DFT results

Task: estimate the HSE06@PBE result for the (010) facet of SSeZn₂ (Pmc2₁) (20.5 Å slab).
Answer: ionization potential (IP) 6.42 eV

Task: estimate the r2SCAN+rVV10 result for a nanosheet of SSeSn₂ (Amm2) (thickness of 2 layers) (remark: doubtful).
Answer: ionization potential (IP) 4.51 eV